Crystal, Symmetry, Case, Functional, Remark, E_form [eV]
Pd2AgCuIn, "R3m, no. 160", "neutral missing Ag atom, 35-atom cell, from the pure elements", r²SCAN+D3(BJ), doubtful: it includes the strain energy of another functional's geometry, 1.60
Ba2Pd3In, R-3m, "neutral N interstitial, 24-atom cell, from the pure elements", TM, doubtful: it includes the strain energy of another functional's geometry, 0.62
Ca2Pt3Cu, R-3m, "neutral Pt-on-Cu antisite, 24-atom cell, from the pure elements", r²SCAN+SOC, doubtful: it includes the strain energy of another functional's geometry, -0.59
Sc4CNSe2, "P2/m, no. 10", "neutral N on the C site, 32-atom cell, from the pure elements", r²SCAN+SOC, doubtful: it includes the strain energy of another functional's geometry, -1.87
LaAg2Sn2, "I4/mmm, no. 139", "neutral missing Sn atom, 25-atom cell, from the pure elements", LDA, doubtful: it includes the strain energy of another functional's geometry, 1.82
MgRuIrSn, "F-43m, no. 216", "neutral missing Ru atom, 32-atom cell, from the pure elements", r2SCAN, -, 0.13
Sn2S3Te, -, "neutral missing S atom (site 1 of 2) in a sheet, 36-atom cell, from the pure elements", r2SCAN, -, 1.63
CaPtZnAl2, I4mm, "neutral Pt vacancy, 25-atom cell, from the pure elements", r2SCAN, -, 3.00
CrNbCN, "R3m, no. 160", "neutral Nb on the Cr site, 28-atom cell, from the pure elements", PBEsol, -, -1.25
W2N, "P63/mmc, no. 194", "neutral missing W atom, 24-atom cell, W-rich", HSE06, doubtful: it includes the strain energy of another functional's geometry, 2.46
ZnAl2SnO6, "R3, no. 146", "neutral missing Al atom (site 1 of 2), 40-atom cell, from the pure elements", MACE-MPA-0 (machine-learned potential), -, 10.32
double perovskite LiLa2ReO6, -, "neutral missing O atom (site 2 of 3), 40-atom cell, from the pure elements", HSE06, doubtful: it includes the strain energy of another functional's geometry, 4.72
Cu2GeSe3, "P31m, no. 157", "neutral missing Ge atom, 36-atom cell, from the pure elements", PET-OMAD-S (machine-learned potential), -, 0.40
Na5PuO6, C2/m, "neutral Na vacancy (site 2 of 3), 36-atom cell, from the pure elements", MACE-MPA-0 (machine-learned potential), -, 2.81
Hf3Se2, -, "neutral missing Hf atom (10-fold site) in a sheet, 20-atom cell, Hf-rich", MACE-MPA-0 (machine-learned potential), -, 2.47
pyrolusite (MnO2), -, "neutral native O interstitial, 24-atom cell, Mn-rich", r²SCAN+rVV10, doubtful: it includes the strain energy of another functional's geometry, 9.03
Sr2CaAu2, "P4/mbm, no. 127", "neutral Sr on the Ca site, 40-atom cell, from the pure elements", r2SCAN, -, 0.14
Hf5Se7Te3, "P3m1, no. 156", "neutral missing Te atom (site 3 of 3), 45-atom cell, from the pure elements", rVV10, -, 2.57
Mg3Cd3S2Se4, "Cm, no. 8", "neutral S on the Se site (site 2 of 4), 36-atom cell, from the pure elements", HSE06, doubtful: it includes the strain energy of another functional's geometry, -0.13
BaMg3Ga2, "P-1, no. 2", "neutral missing Ba atom, 36-atom cell, from the pure elements", r²SCAN+D3(BJ)-ATM, -, 3.52
FeIrGa, "P-62m, no. 189", "neutral missing Fe atom, 27-atom cell, from the pure elements", SCAN+rVV10, doubtful: it includes the strain energy of another functional's geometry, 1.54
InGa3As2Sb2, "Cmm2, no. 35", "neutral In on the Ga site (site 2 of 2), 32-atom cell, from the pure elements", PBEsol, -, 0.18
Pd3Bi2S2, "I213, no. 199", "neutral missing Pd atom, 28-atom cell, from the pure elements", HSE06, doubtful: it includes the strain energy of another functional's geometry, 1.57
Na2MnSnO4, "P2/m, no. 10", "neutral missing Mn atom, 32-atom cell, from the pure elements", LDA, doubtful: it includes the strain energy of another functional's geometry, 0.51
CuGePSe, "R3m, no. 160", "neutral P on the Se site, 28-atom cell, from the pure elements", HSE06, doubtful: it includes the strain energy of another functional's geometry, 1.12
SrLaCoH6, "F-43m, no. 216", "neutral missing La atom, 36-atom cell, from the pure elements", r²SCAN-L, doubtful: it includes the strain energy of another functional's geometry, 1.89
CaIr2In7, "I4/mmm, no. 139", "neutral missing In atom (12-fold site), 30-atom cell, from the pure elements", SevenNet-l3i5 (machine-learned potential), -, 0.58
Ru7CoAl8, "Cmmm, no. 65", "neutral Co on the Ru site (site 1 of 4), 32-atom cell, from the pure elements", SevenNet-0 (machine-learned potential), -, 0.23
La8Ir5Ni, "I-4, no. 82", "neutral missing Ir atom (site 1 of 2), 28-atom cell, from the pure elements", PBEsol, -, 0.92
Ni2InBi, "P-6m2, no. 187", "neutral In on the Bi site (site 1 of 2), 36-atom cell, from the pure elements", PBEsol, -, -0.37
MgLaAu4Zn2, "R-3m, no. 166", "neutral missing La atom, 32-atom cell, from the pure elements", r2SCAN, -, 4.43
Hg4S3Se, "P3m1, no. 156", "neutral native Hg interstitial, 48-atom cell, from the pure elements", SG4, doubtful: it includes the strain energy of another functional's geometry, 1.32